{"compound": "rutile GeO2", "space_group": "P42/mnm", "system": "-1.2% uniaxial strain along [001]", "observed": "unstrained GeO2 (rutile, P42/mnm): highest zone-centre phonon 870 cm⁻¹ (B2g Raman)", "method": "GGA-PBEsol", "remark": "without LO-TO splitting", "top zone-centre optical mode [1/cm]": 820}